At the RPBE level, a single C adatom on Ni(111) shows a nearest-neighbor Ni distance at the lowest-energy site of 1.77 Å, an adsorption height at the most stable site, measured from the clean surface's topmost atom of 0.99 Å, a q_Bader at the most stable adsorption site of -0.57 e, a Hirshfeld spin moment (absolute value) of the adsorbed atom at its global-minimum adsorption site of 0.03 Bohr magnetons and a hcp−fcc hollow-site energy difference of -0.056 eV.